First-principles data

When a Ga atom (bonded to 6 O at 1.91 to 2.34 Å) in a-InGaZnO (In:Ga:Zn = 1:3:2) (non-defective cell, melt-quench realization 1) is calculated with HSE06 on r2SCAN geometries (remark: such values missed their lab check; a learned potential made the glass), the quadrupole coupling C_Q of ⁷¹Ga is 20.0 MHz.
When the gas-phase dissociative electron attachment e⁻ + Ta(NtBu)(NEtMe)3 → Ta(NtBu)(NEtMe)2 + NEtMe⁻ is calculated with ωB97M-V//ωB97X-D3(BJ) (remark: not checked against measurements), the thermochemical threshold energy at 0 K is 3.43 eV.
We ran ωB97M-V//ωB97X-D3(BJ) on the NH$_2$⁻ + MoO$_2$Cl fragmentation channel in DEA to gaseous MoO$_2$Cl(NH$_2$) (remark: not checked against measurements) and found that its thermochemical threshold energy at 0 K is 3.18 eV.
When rutile-phase TiO$_2$ containing 1 Al and 1 P in place of Ti atoms per 8 formula units (lowest-energy configuration found, relaxed to zero stress, space group P1, parent rutile axes with a ≤ b) is calculated with PBEsol on r2SCAN+rVV10 geometries (remark: this method missed its lab check), the optical permittivity along a is 5.42, the optical permittivity along b is 5.68 and the optical permittivity along c is 6.70.
When fluorine as an impurity at the Σ = 11 (332) symmetrical tilt boundary about [1$\bar{1}$0] in b.c.c. molybdenum (interstitial occupancy, solute areal density of 1.07×10¹⁴ cm⁻²) is calculated with DFT (r2SCAN), the shortest F-Mo distance is 2.15 Å, the Bader charge of the F solute is -0.81 e and the expansion normal to the boundary, relative to the clean one is 0.05 Å.
When W vacancy (Vac$_{\mathrm{W}}$) diffusion in tetragonal WSi$_2$ in I4/mmm, no. 139 (self-diffusion, chemical potentials bounded by the elemental phases or spontaneous vacancy formation, competing compounds not considered) is calculated with optB86b-vdW on r2SCAN geometries (remark: the same calculation in r2SCAN missed its lab check; may not be converged with the cell's size; a structure wasn't relaxed in its final electronic state; diffusion in real samples may be far faster), the activation energy of diffusion with equilibrium vacancies (W-rich) is 9.59 eV and the activation energy of diffusion with equilibrium vacancies (Si-rich) is 8.67 eV.
We ran PBE0-D3(BJ)//ωB97X-D3(BJ) on the gas-phase dissociation ZnH(SiMe3) → Zn(SiMe3) + H (remark: not checked against measurements) and found that its bond dissociation energy at 0 K is 3.02 eV.
We ran transition-state theory on r2SCAN+rVV10 on bis(cyclopentadienyl)dimethylhafnium adsorbed on hydroxylated m-ZrO$_2$($\bar{1}$11) with 4.5 bridging OH/nm² (1.33 nm² surface unit cell, gas-phase pressure of 10 Pa) (remark: not checked against measurements; includes a rearrangement of the surface) and found that its log10 of the equilibrium fractional coverage by the intact molecule, ignoring reactions (250 °C) is -4.7.
When a (001)-oriented polar orthorhombic ZrO$_2$ film (space group Pca2_1) between two short-circuited IrAl(110) electrodes (8 cation layers, mismatch taken up by straining the CsCl-type IrAl, abrupt interfaces, no domain walls, P = 0 taken at cubic fluorite) is calculated with r2SCAN+rVV10 (remark: this method missed its lab check; sensitive to the k-mesh; includes any change in the interface's bonding), the change in the electron barrier on polarization switching (pointing away from the electrode minus toward it) is -0.11 eV, the change in the electron barrier on polarization switching (pointing away from the electrode minus toward it, scaled to a thick film) is -0.11 eV and the effective screening length is -0.009 Å.
We ran HSE06 on r2SCAN geometries on an O atom (neighbours In at 2.12 Å (which has 4 O), In at 2.13 Å (6 O), In at 2.15 Å (5 O); 2.91 Å from the defect) at an O vacancy (charge +1; the missing O was bonded to 1 In and 3 Zn; nearest metals Zn at 2.0 Å, In at 2.0 Å, Zn at 2.3 Å, Zn at 2.4 Å and Zn at 3.6 Å) in amorphous In-Zn oxide (In:Zn = 1:5) (remark: not checked against measurements; a learned potential made the glass; this form is never the stable one in HSE06) and found that its isotropic ¹⁷O hyperfine coupling is -42.8 MHz, its principal ¹⁷O hyperfine value (smallest in size) is -28.8 MHz, its principal ¹⁷O hyperfine value (middle in size) is -29.3 MHz and its principal ¹⁷O hyperfine value (largest in size) is -70.2 MHz.
When the gas-phase ion-pair formation e⁻ + IrCl(CO) → Ir(CO)⁺ + Cl⁻ + e⁻ is calculated with CCSD(T)//ωB97X-D3(BJ) (remark: not checked against measurements), the thermochemical threshold energy at 0 K is 8.45 eV.
We ran ωB97M-V//ωB97X-D3(BJ) on the gas-phase dissociation TaCl5(thf)⁺ → TaCl4(thf)⁺ + Cl (thf: tetrahydrofuran) (remark: not checked against measurements) and found that its dissociation energy at 0 K is 0.67 eV.
We ran PBEsol + Boltzmann transport with a constant relaxation time on tetragonal Mg in I4/mmm, no. 139 (structure optimized with r2SCAN) (remark: the same calculation in r2SCAN missed its lab check on Hall coefficients for a constant mean free path; in the main functional it relaxed into a higher symmetry; the lattice has imaginary phonons at 295 K in one or more functionals) and found that its ordinary weak-field Hall coefficient at 295 K (negative if electron-like) (field along a) is -0.627 ×10⁻¹⁰ m³/C, its ordinary weak-field Hall coefficient at 295 K (negative if electron-like) (field along c) is -0.628 ×10⁻¹⁰ m³/C and its ordinary weak-field Hall coefficient at 295 K (negative if electron-like) (averaged over directions) is -0.627 ×10⁻¹⁰ m³/C.
We ran r2SCAN with half a core hole on an O atom (of a hydroxyl; neighbours Zn at 1.94 Å (which has 4 O), Zn at 2.11 Å (4 O), In at 2.30 Å (6 O); H at 0.975 Å; 0.98 Å from the defect) at interstitial H (charge +1; as a hydroxyl; nearest metals Zn at 2.3 Å, Zn at 2.5 Å, Zn at 2.5 Å, In at 2.6 Å and In at 2.7 Å) in a-InGaZnO (In:Ga:Zn = 3:1:2) (broadened by 1 eV, energy scale aligned to the experimental peak of ZnO) (remark: such values missed their lab check; a learned potential made the glass) and found that its onset of the O K-edge absorption (where the cross-section reaches 0.25 Mb) is 533.91 eV, its centroid of the O K-edge absorption (over 528 to 548 eV) is 539.87 eV, its peak energy of the O K-edge absorption (1st of 3 peaks) is 535.8 eV, its peak energy of the O K-edge absorption (2nd of 3 peaks) is 537.7 eV and its peak energy of the O K-edge absorption (3rd of 3 peaks) is 539.2 eV.
When orthorhombic PdBaSb$_2$ in Cmcm, no. 63 (r2SCAN-relaxed structure, a < c < b) is calculated with hybrid DFT (HSE06) (remark: without dispersion, so weakly bound layers or chains may lie too far apart), the ballistic conductance per area (across the (111) plane) is 0.297 ×10¹⁵ S/m².
When gaseous NtBu⁺ (doublet, rearranged, cation of: tert-butylnitrene) is calculated with ωB97X-D3(BJ), the shortest C-H distance is 1.097 Å, the shortest C-C distance is 1.507 Å and the shortest C-N distance is 1.247 Å.
We ran DFT (r2SCAN) on an O atom (bonded to 3 In and 1 Zn at 1.95 to 2.28 Å) in amorphous In-Zn oxide (In:Zn = 1:1) (defect-free, quenched sample 1) (remark: such values missed their lab check; a learned potential made the glass) and found that its quadrupole coupling C_Q of ¹⁷O is 2.07 MHz and its field-gradient asymmetry η is 0.48.
We ran binary-encounter-Bethe (BEB) theory on Hartree-Fock orbitals with an ωB97M-V threshold on gaseous BF2(OH2) (name: aquadifluoroboron) (remark: not checked against measurements) and found that its total electron-impact ionization cross section at 8 eV is 0.00619 Å², its total electron-impact ionization cross section at 10 eV is 0.201 Å², its total electron-impact ionization cross section at 12 eV is 0.384 Å², its total electron-impact ionization cross section at 15 eV is 0.604 Å², its total electron-impact ionization cross section at 20 eV is 1.16 Å² and its total electron-impact ionization cross section at 30 eV is 2.88 Å².
When (dimethylamino)trimethylsilane adsorbed on Si0.5Ge0.5(100), with OH on each dimer's Si and H on its Ge, on alternate sides of the row (1.22 nm² surface unit cell, gas-phase pressure of 10 Pa) is calculated with transition-state theory on ωB97M-V//r2SCAN+rVV10 (remark: not checked against measurements; one random arrangement of the alloy), the log10 of the equilibrium fractional coverage by the intact molecule, ignoring reactions (250 °C) is -6.6.
When the cleavage of the Si–N bond of the silicon nitride cluster model SiF$_3$-NHSiH$_3$ by NH$_3$ in aqueous solution (3 additional explicit water molecules, 1 M etchant, associative mechanism) is calculated with LC-ωPBE-D3(BJ)/SMD//B3LYP-D4 (remark: this method missed its lab check), the Gibbs energy of the reactant complex relative to the separated reactants (25 °C) is 46.5 kJ/mol, the Gibbs energy of the first intermediate relative to the separated reactants (adduct, 25 °C) is -38.6 kJ/mol, the Gibbs energy of the second transition state relative to the separated reactants (H transfer, 25 °C) is -4.1 kJ/mol, the Gibbs energy of the second intermediate relative to the separated reactants (adduct, 25 °C) is -18.2 kJ/mol, the Gibbs energy of the third transition state relative to the separated reactants (Si-N forms, 25 °C) is 14.7 kJ/mol and the Gibbs energy of the third intermediate relative to the separated reactants (adduct, 25 °C) is -43.0 kJ/mol.
When interstitial N inside the layer in free-standing monolayer ZrNCl (β) is calculated with r2SCAN+rVV10 (remark: not checked against measurements), the binding energy of the free neutral atom to the sheet (positive if bound) is 1.29 eV.
We ran PBE0-D3(BJ) on the gas-phase reaction AlH2(dmap) → AlH2(CH3N(CH2)CH3) + CH3CHO (dmap: 1-dimethylamino-2-propoxide) (remark: not checked against measurements) and found that its reaction enthalpy at 298 K is 253.0 kJ/mol and its reaction entropy at 298 K and 1 bar is 196 J/(mol K).
We ran PW6B95-D3(BJ)//ωB97X-D3(BJ) on gas-phase ligand exchange between Ni(TMEDA)Cl$_2$ and AlH(CH$_3$)$_2$ to give NiH(TMEDA)Cl and Al(CH$_3$)$_2$Cl (tmeda: tetramethylethylenediamine) (remark: not checked against measurements; a ground state's spin is unsure) and found that its reaction enthalpy at 298 K is -1.0 kJ/mol.
We ran r2SCAN+rVV10 on the 180° DW on (11$\bar{2}$0) in wurtzite-type AlN (armchair inversion domain boundary, -2% biaxial strain perpendicular to the c axis) (remark: not checked against measurements) and found that its wall energy is 330.1 mJ/m², its barrier for the whole wall to move one step is 374.8 mJ/m², its field that removes the barrier for the whole wall to move at 0 K is 31 MV/cm and its change in polarization across the wall is 289.3 μC/cm².